First-principles data

| formula | symmetry | case | method | remark | result |
|---|---|---|---|---|---|
| ordered Cd₀.₅Zn₀.₅MoO₄ | P2 | (100) in-plane biaxial strain of +0.8% | PET-OMat-S (machine-learned potential) | - | E_strain 0.857 meV atom⁻¹; average in-plane stress (tensile positive) 1.377 GPa |
| Sn₃MoS₈ | R3̄m | under biaxial strain of +2% in the (0001) plane, other dimensions fixed | PET-MAD-S 1.6 (machine-learned potential) | - | E_strain 5.119 meV atom⁻¹; average in-plane stress (tensile positive) 1.665 GPa |
| ordered MgSe₀.₇₅Te₀.₂₅ | Cm | under biaxial strain of +3% in the (001) plane, other dimensions fixed | PET-MAD-S 1.6 (machine-learned potential) | - | E_strain 14.64 meV atom⁻¹; average in-plane stress (tensile positive) 2.633 GPa |
| scandium orthotantalate | Cmc2₁ | under uniaxial strain of +3% in the [010] direction, other dimensions fixed | SevenNet-0 (machine-learned potential) | - | E_strain 4.871 meV atom⁻¹; uniaxial stress σ (positive in tension) 3.981 GPa |
| CoRhAs | Pnma | under uniaxial strain of +3.6% in the [010] direction, other dimensions fixed | MACE-MPA-0 (machine-learned potential) | - | E_strain 15.93 meV atom⁻¹; uniaxial stress σ (positive in tension) 10.12 GPa |
| scandium sesquioxide | R3m | +2.4% strain applied along the [112̄0] axis | rigid-ion Morse (force field) | - | E_strain 2.269 meV atom⁻¹; uniaxial stress σ (positive in tension) 2.434 GPa |
| Ti₃TaSi₄ | Pmmm | -1.5% strain applied along the [100] axis | PET-OMat-S (machine-learned potential) | - | E_strain 1.574 meV atom⁻¹; uniaxial stress σ (positive in tension) -2.227 GPa |
| Si₃As₄ | P31c | under biaxial strain of -3.6% in the (0001) plane, other dimensions fixed | PBEsol | doubtful | E_strain 22.20 meV atom⁻¹ |
| strontium tin oxide | R3̄ | -1% strain applied along the [0001] axis | PBE+D3 | - | E_strain 0.531 meV atom⁻¹; uniaxial stress σ (positive in tension) -1.157 GPa |
| NiCo₆Fe₇ | P2/m | (001) in-plane biaxial strain of +1% | MEAM (force field) | - | E_strain 1.539 meV atom⁻¹; average in-plane stress (tensile positive) 2.147 GPa |
| antifluorite Li2S | Fm-3m | +2% biaxial strain in the (001) plane | WC | - | E_strain 3.520 meV atom⁻¹; average in-plane stress (tensile positive) 1.761 GPa |
| HfZrN2F2 | P-4m2 | +3% uniaxial strain along [110] | PBE | - | E_strain 11.48 meV atom⁻¹; uniaxial stress σ (positive in tension) 11.61 GPa |
| Mo₃TiN₂ | Imm2 | [010], [100] shear strain component = +1.5% | PET-MAD-S 1.6 (machine-learned potential) | - | E_strain 1.076 meV atom⁻¹; shear stress τ 1.948 GPa |
| ZnMg₂O₃ | I4/mmm | (001) in-plane biaxial strain of +1.5% | PBE | - | E_strain 2.971 meV atom⁻¹; average in-plane stress (tensile positive) 3.628 GPa |
| ordered Zr₀.₅Ti₀.₅SSe | - | free-standing 2D crystal, +1% in-plane uniaxial strain perpendicular to the shortest lattice vector | PBE | - | E_strain 0.822 meV atom⁻¹; uniaxial stress (tension positive) 0.699 N/m |
| ordered Ga₀.₅In₀.₅As₀.₅Sb₀.₅ | Pmm2 | under uniaxial strain of +2% in the [010] direction, other dimensions fixed | PBE | - | E_strain 3.080 meV atom⁻¹; uniaxial stress σ (positive in tension) 1.682 GPa |
| Hf3TiN4 | C2/m | +0.75% biaxial strain in the (010) plane | PET-OMat-S (machine-learned potential) | - | E_strain 1.798 meV atom⁻¹; average in-plane stress (tensile positive) 3.400 GPa |
| MnFe5Se6 | P-3m1 | +2.4% biaxial strain in the (0001) plane, other dimensions held | LDA | doubtful | E_strain 14.24 meV atom⁻¹ |
| ordered W₀.₅Mo₀.₅S₁.₇₅Se₀.₂₅ | P3m1 | (0001) in-plane biaxial strain of +2% | SevenNet-l3i5+D3(BJ) (machine-learned potential) | - | E_strain 11.26 meV atom⁻¹; average in-plane stress (tensile positive) 4.939 GPa |
| NaCl-type silver monochloride | - | [001], [110] shear strain component = +4.5% | GFN1-xTB (tight binding) | - | E_strain 0.352 meV atom⁻¹; shear stress τ 0.117 GPa |
| ordered AlTe₀.₅Se₀.₂₅S₀.₂₅ | P3m1 | (0001) in-plane biaxial strain of +1.5% | CHGNet 0.3.0+D3(BJ) (machine-learned potential) | - | E_strain 2.870 meV atom⁻¹; average in-plane stress (tensile positive) 0.868 GPa |
| ordered LiTa₀.₅Nb₀.₅O₃ | Amm2 | (100) in-plane biaxial strain of +0.75% | PET-OMat-S (machine-learned potential) | - | E_strain 0.548 meV atom⁻¹; average in-plane stress (tensile positive) 0.799 GPa |
| Ta₃CN₂ | Amm2 | under uniaxial strain of +2.4% in the [100] direction, other dimensions fixed | PET-OMat-S (machine-learned potential) | - | E_strain 13.00 meV atom⁻¹; uniaxial stress σ (positive in tension) 14.32 GPa |
| HfKCsF₆ | P3m1 | (0001) in-plane biaxial strain of +2.4% | PET-OMat-S (machine-learned potential) | - | E_strain 2.805 meV atom⁻¹; average in-plane stress (tensile positive) 0.945 GPa |